Calculated properties

Calculations on In3Al2NP4 (Cm) with HSE12+SOC yield a calculated smallest valence-to-conduction band gap at the same k-point of 1.536 eV and a hole effective mass mh* harmonically averaged over directions of 0.284 mₑ.

Calculations on MgZn4 (C2/m) with hybrid DFT (HSE06) (remark: doubtful) yield a N(E) within ~0.4 eV of EF of 0.274 states/eV per atom.

With DFT-PBEsol, we obtain for tetragonal IrFe8 (I4/mmm) (remark: doubtful) a N(E) within ~0.4 eV of EF of 1.407 states/eV per atom, a near-EF spin polarization of -1.77 % and a largest local magnetic moment (spin contribution) of 1.292 μB.

Calculations on monoclinic Mn2GeBr6 (C2/m) with vdW-DF-C09 yield a largest local magnetic moment (spin contribution) of 4.482 μB.

Calculations on the (100) surface plane of monoclinic Al6AsSb5 (C2) (12.9 Å thick film) with PBEsol+D3 yield an EA of 4.22 eV.

Calculations on the (0001) surface of Mg3Zr4 (P63/m) (7.5 Å film) with rev-vdW-DF2 yield a calculated band-gap energy of 0.00 eV.

With N12, we obtain for tetragonal TiPd2 (I4/mmm) a N(E) within ~0.4 eV of EF of 0.668 states/eV per atom.

Calculations on a neutral vacant mercury site (site 2 of 3) in monoclinic Hg3Zn2Se5 (Cm) (30-atom supercell, elemental reference states) with DFT (r2SCAN) (remark: doubtful) yield a ΔEf of 2.09 eV.